Calculated properties

the reaction IrF5* → IrF4* + F* on Ir(111)
functional: harmonic transition-state theory on RPBE//rev-vdW-DF2
remark: further bonds break past the saddle
decadic logarithm of the forward rate coefficient in s⁻¹ at 200 °C: 8.4
decadic logarithm of the forward rate coefficient in s⁻¹ at 300 °C: 9.2
decadic logarithm of the forward rate coefficient in s⁻¹ at 400 °C: 9.8
300 °C reverse rate constant per site at unit coverages, log10(k/s⁻¹): 5.0

anatase-type TiO2, (001) film clamped to the lattice of SrRuO3, space group P41212, the ideal anatase cell's axes a ≤ b, single domain at 0 K and fixed strain
functional: PBEsol
remark: the same calculation in r2SCAN+rVV10 missed its lab check
through-thickness large-signal dielectric constant κ for a ±1 MV/cm field swing: 64.5
out-of-plane induced polarization at 1 MV/cm: 5.63 μC/cm²
out-of-plane energy storage density at 1 MV/cm: 2.74 J/cm³

BCl3 on the bare ruthenium (0001) surface, molecular adsorption, coverage 0.99 nm⁻²
functional: r²SCAN+rVV10
remark: at best metastable, as a reacted form is lower in r2SCAN+rVV10
total Bader charge summed over the adsorbate atoms, net of nuclear charge: -0.58 e
Φ(with adsorbate) − Φ(without adsorbate): -0.32 eV

a-InGaZnO4 with an OH site density of 6.9 sites/nm², reaction Ru(tmm)(CO)3 → Ru(tmm)(CO)2* + CO (Ru(tmm)(CO)3 = tricarbonyl(trimethylenemethane)ruthenium), in-plane cell area 1.16 nm², pressure of the gas 10 Pa
functional: transition-state theory on ωB97M-V//r²SCAN+rVV10
remark: r2SCAN+rVV10 missed its lab check on sticking probabilities; one patch of a glass that a learned potential made; the slab has a lower form; with estimated vibrations
log10 of the site-normalised net rate (s⁻¹) at 150 °C, parallel reactions not considered: -8.3
log10 of the site-normalised net rate (s⁻¹) at 250 °C, parallel reactions not considered: -6.8
log10 of the site-normalised net rate (s⁻¹) at 350 °C, parallel reactions not considered: -5.8
log10 of the site-normalised net rate (s⁻¹) at 450 °C, parallel reactions not considered: -5.0

a-InGaO (In:Ga = 1:1), Ga atom (neighbours O at 1.89, 1.93, 1.95, 2.07 and 2.31 Å; H at 1.70 Å; nearest metal In at 3.21 Å; 1.7 Å from the defect) at interstitial H (charge -1; as H on metal; nearest metals Ga at 1.7 Å, In at 2.0 Å, Ga at 2.7 Å, In at 3.3 Å and In at 3.3 Å)
functional: HSE06 ΔSCF on r²SCAN geometries
remark: not checked against measurements; a learned potential made the glass; usually not the lowest form at this charge; without the cell's charged background, about 0.2 eV higher per unit of positive charge
ΔEB(Ga 2p) with respect to the pristine-film Ga average: -0.40 eV

a-Al2O3 with an OH site density of 7.2 sites/nm², reaction O-H* + Mo(NMe2)4 → O-Mo(NMe2)3* + HNMe2 (Mo(NMe2)4 = tetrakis(dimethylamido)molybdenum) at a full inhibitor layer of bis(dimethylamino)dimethylsilane (bound by SiMe2(NMe2)2 + H* → SiC4H12N* + C2H7N; 1.8 per nm²), less one molecule per cell,, in-plane cell area 1.11 nm², pressure of the gas 10 Pa
functional: transition-state theory on HSE06-D3(BJ)//r²SCAN+rVV10
remark: not checked against measurements; its electronic state is in doubt; one patch of a glass that a learned potential made; the slab has a lower form; with estimated vibrations
activation energy from the local Arrhenius slope for gaseous product desorption at 250 °C: 0.90 eV
decadic logarithm of the rate constant for release of the gaseous product from the surface in s⁻¹ at 250 °C: 10.1

F on O's site in amorphous In-Ga-Zn oxide (In:Ga:Zn = 3:1:1), at an O site originally bonded to Zn at 2.07 Å, In at 2.12 Å, In at 2.16 Å, In at 2.22 Å
functional: r²SCAN
remark: a learned potential made the glass; not checked against measurements; one site in one model
O-vacancy filling reaction energy vs. ½F2 (q_empty = 0, q_filled = +1, EF at CBM, favorable below zero): -5.12 eV
O-vacancy filling reaction energy vs. ½F2 (q_empty = +2, q_filled = +1, EF at CBM, favorable below zero): -4.84 eV

reaction Co(Cp)* + O* → Co* + cyclo[CH(O)CHCHCHCH]* on Co(0001)
functional: r²SCAN+rVV10//rev-vdW-DF2
remark: this method puts whole depositions too far uphill
energy of reaction with all species adsorbed separately: 0.85 eV

gas-phase reaction ZnMeEt → ZnHMe + C2H4
functional: ωB97M(2)//PBE0-D3(BJ)
remark: not checked against measurements
reaction enthalpy change, ΔH_rxn (298 K): 104.4 kJ/mol

0.50 ML O/Mo(110) in the (2×1) phase (3-fold hollow sites), reaction Hf(NMe2)4 → C8H23HfN4* + H* (by C-H scission, with the H going to the surface's O; Hf(NMe2)4 = tetrakis(dimethylamido)hafnium), lateral cell area: 1.12 nm²
functional: rev-vdW-DF2//r²SCAN+rVV10
remark: r2SCAN+rVV10 missed its lab check on barriers; crowded by its periodic images; other bonds change too; the adsorbed molecule has a nearly broken bond
surface reaction barrier starting from the adsorbed state: 1.31 eV

aqueous cleavage of the Si-O bond of Si(OH)2-O in the ring Si(OH)2O(SiH2O) (a cluster model of strained SiO2) by water (helped by H3PO4), 3 additional explicit H₂O, etchant at 1 mol L⁻¹, associative reaction path
functional: ωB97M-V/C-PCM//B3LYP-D4
remark: this method missed its lab check
free energy of activation ΔG_act (25 °C, max. rise from reactants or any prior minimum): 29.5 kJ/mol
log10 of the pseudo-first-order Eyring rate constant per bond in s⁻¹ at 25 °C and 1 mol/L etchant: 7.6

zinc blende AlN with Ti on 4.17% of the cation sites and C on 4.17% of the anion sites, stress-free, one quasi-random Al46Ti2C2N46 cell
functional: r²SCAN+rVV10
ECN(Al): 4.0
mean Al bond length: 1.896 Å
ECN(Ti): 4.0
mean Ti bond length: 1.938 Å
ECN(C): 4.0
mean C bond length: 1.933 Å

two-atom system of uncharged Rb and Ag in free space, lowest electronic state found, relative to the separated-atom limit
functional: scalar-relativistic r²SCAN
remark: not checked against measurements
V(r = 0.3 Å): 10406.4 eV
V(r = 0.35 Å): 7067.1 eV
V(r = 0.4 Å): 5014.3 eV
V(r = 0.45 Å): 3527.0 eV
V(r = 0.5 Å): 2543.8 eV
V(r = 0.6 Å): 1437.2 eV

Cu2O(100) model of the Cu native oxide, with 5.6 bridging OH sites per nm², bis(ethylcyclopentadienyl)ruthenium adsorbed on a full inhibitor layer of butylphosphonic acid (bound by BuPO3H2 + OH* → PC4H10O3* + H2O; 5.6 per nm²), less one molecule per cell,, lateral cell area: 1.43 nm²
functional: r²SCAN+rVV10
remark: the reference layer relaxed to a lower form
smallest adsorbate–inhibitor H–H separation: 2.09 Å
vertical distance of the precursor's Ru above the undisturbed layer's highest heavy atom: 1.2 Å
Bader charge of the adsorbate: 0.01 e

tetragonal (P42/nmc) Hf0.5Zr0.5O2 with Ga on 6.25% of the cation sites and compensating vacancies on 1.56% of the O sites, clamped to the polar phase's (111) plane at -1% biaxial strain, in its own lowest orientation, one quasi-random Hf15Zr15Ga2O63 cell
functional: PBEsol
remark: the same calculation in r2SCAN+rVV10 missed its lab check; the tetragonal cell is distorted, and is tetragonal only on average
mean static relative permittivity at constant strain: 38.2
out-of-plane static permittivity at fixed strain, fourfold axis about 55° from the film normal: 41.0
lowest eigenvalue of the clamped static dielectric tensor: 20.2
intermediate principal low-frequency dielectric constant at constant strain, ionic plus electronic: 44.1
maximum principal static dielectric constant, strain-clamped: 50.2

polar orthorhombic (Pca2_1) ZrO2, Gd on 12.5% of cation sites, Ti on 6.25% of cation sites, compensating O vacancies on 3.12% of O sites, cell relaxed to zero stress, single Zr26Gd4Ti2O62 SQS, all units switched together via the tetragonal structure
functional: r²SCAN+rVV10
remark: not checked against measurements; the polar phase is strongly distorted; the tetragonal structure is distorted; the reversed state isn't stable
barrier toward the tetragonal phase: 26.0 meV per formula unit

Zr-doped rutile TiO2 (1 Zr replacing Ti in 8 formula units), pseudomorphic (101) film on SnO2, P1 symmetry, referred to the ideal rutile axes
functional: PBEsol on r²SCAN+rVV10 geometries
remark: not checked against measurements; for one orientation of the dopants
mean Born dynamical charge of titanium in the a direction: 5.46 e
average Born effective charge of Ti along the b axis: 5.40 e
avg. Ti Born effective charge (BEC, cc component): 7.27 e
mean Born dynamical charge of zirconium in the a direction: 5.61 e
average Born effective charge of Zr along the b axis: 5.94 e
avg. Zr Born effective charge (BEC, cc component): 7.25 e

HCOOH on the bare RuO2(110) surface, molecular adsorption, coverage 0.85 nm⁻²
functional: r²SCAN+rVV10
remark: the slab's magnetism is unchecked; the slab's magnetism is probably much exaggerated; at best metastable, as a reacted form is lower in r2SCAN+rVV10
minimum O-Ru distance between adsorbate O and surface Ru: 2.12 Å
shortest H···O hydrogen-bond distance in O-H···O, adsorbate as donor: 1.81 Å
largest C-O bond length change upon adsorption: -0.045 Å
largest O-H bond length change upon adsorption: 0.022 Å
largest C-H bond length change upon adsorption: -0.006 Å

gas-phase ion-pair formation e⁻ + Al(vinyl) → Al⁺ + C2H3⁻ + e⁻
functional: B2GP-PLYP-D3(BJ)//ωB97X-D3(BJ)
remark: not checked against measurements
0 K thermochemical threshold energy: 8.69 eV

α-cristobalite SiO2(101) with 4.9 single silanols per nm², N atom (in C4H13N2Zr; bonded to 2 C and Zr; one of 2 alike) of the adsorbed product of the step O-Zr(NMe2)3* → O-ZrH(NMe2)2* + MeN=CH2 (earlier: Zr(NMe2)4 binds at O-H and loses NMe2 as HNMe2), coverage 0.61 per nm²
functional: r²SCAN ΔSCF on r²SCAN+rVV10 geometries
remark: its lab check passed, but had no case like this; the product may have lower forms
BE(N 1s) relative to E_vac of the surface prior to adsorption (single-line experimental calibration): 403.02 eV

the reaction CH3NH* → CH2NH* + H* on Si-terminated MnP-type RhSi(011) (axes b < a < c)
functional: r²SCAN+rVV10//rev-vdW-DF2
remark: not checked against measurements
energy of reaction with all species adsorbed separately: 0.64 eV

gas-phase dissociative electron attachment e⁻ + Hf(MeCp)2Me → Hf(MeCp)2 + CH3⁻
functional: B2GP-PLYP-D3(BJ)//ωB97X-D3(BJ)
remark: not checked against measurements; a ground state's spin is unsure
0 K thermochemical threshold energy: 3.32 eV

the gas-phase dissociation SiCl3(acac) → SiCl3 + acac, acac: acetylacetonato
functional: B2GP-PLYP-D3(BJ)//ωB97X-D3(BJ)
remark: not checked against measurements
energy required to break the bond at T = 0 K: 4.22 eV

diamond cubic silicon (Fd-3m, #227), cobalt on a lattice site, charge state +1, free-carrier scattering neglected, defect concentration 1 × 10²⁰ cm⁻³
functional: PBEsol (partly with r²SCAN force constants) + T-matrix and Boltzmann transport
remark: the same calculation in r2SCAN missed its lab check on dopants that give free carriers; from a small supercell, whose images affect the defect strongly; sensitive to a small gap between the defect's levels
mean defect scattering rate of 1 THz phonons: 0.24 ns⁻¹
mean defect scattering rate of 1.5 THz phonons: 1.3 ns⁻¹
mean defect scattering rate of 2 THz phonons: 5.4 ns⁻¹
mean defect scattering rate of 3 THz phonons: 160 ns⁻¹
mean defect scattering rate of 4 THz phonons: 86 ns⁻¹
mean defect scattering rate of 6 THz phonons: 100 ns⁻¹

HN(CH3)2(a) → N(CH3)2(a) + H(a) on RhAl(110)-Al/Rh
functional: rev-vdW-DF2
remark: not checked against measurements
energy of reaction with all species adsorbed separately: 0.07 eV

Ge(111) with a monolayer of H (one on each outermost Ge atom), etch step (*Ge)GeI3 → *GeI + GeI2(g) (GeI2 leaving), periodic slab with a lateral area of 1.25 nm²
functional: r²SCAN+rVV10
remark: this method missed its lab check on barriers
activation energy: 0.93 eV
E(TS) − E(adsorbed products): 0.58 eV
overall energy barrier (largest increase from any state to a subsequent one, including desorption): 0.96 eV

dissociative (e,2e) reaction of gas-phase TiCl(NH2)3 leading to neutral Ti(NH2)3 and the Cl⁺ ion
functional: CCSD(T)//ωB97X-D3(BJ)
remark: not checked against measurements; some of this molecule's thresholds have a large triples correction
0 K thermochemical threshold energy: 17.53 eV

gaseous TaI, name: tantalum monoiodide
functional: r²SCAN-D4//ωB97X-D3(BJ)
remark: not checked against measurements; includes a large, rough spin-orbit shift; a ground state's spin is unsure
adiabatic electron affinity EA_ad: 1.50 eV

In7Pt3 (Im-3m, #229), r2SCAN-relaxed structure
functional: r²SCAN with spin–orbit coupling + Boltzmann transport with a constant mean free path
remark: not checked against measurements
transverse orbital magnetoresistance Δρ/ρ at Bλ = 100 T nm (averaged over three axes): 3.9 %
transverse orbital magnetoresistance Δρ/ρ at Bλ = 1000 T nm (averaged over three axes): 65 %
longitudinal orbital MR (three-axis average, field × mean free path = 100 T nm): 2.2 %
longitudinal orbital MR (three-axis average, field × mean free path = 1000 T nm): 34 %

P substituting for Mo at the (211) twin boundary in C11b MoSi2, one solute atom per 0.85 nm²
functional: r²SCAN
remark: not checked against measurements
effect of solute on work of separation, per solute atom, Rice-Wang (positive = cohesion-enhancing, negative = embrittling), ground-state solute site on either fracture surface: -2.72 eV
segregation-induced change in ideal work of fracture per unit area, solute at its most stable site on either fracture surface: -0.51 J/m²
surface segregation energy from a substitutional site in bulk MoSi2, solute at its most stable site on either fracture surface (negative if bound): -5.26 eV

gas-phase dissociation GeMe3(OtBu) → GeMe3 + OtBu
functional: ωB97M-V//ωB97X-D3(BJ)
remark: not checked against measurements
energy required to break the bond at T = 0 K: 4.02 eV

α-AlF3(01-12) at its fivefold site, reaction Al* + 3 F* + 2 pyridine(g) → Al vacancy + AlF3(py)2(g) (py = pyridine) at a top Al atom (originally bonded to 5 F), 1.92 nm² cell
functional: RPBE//r²SCAN+rVV10
remark: not checked against measurements
ΔE_rxn per atom removed (overall reaction): 1.30 eV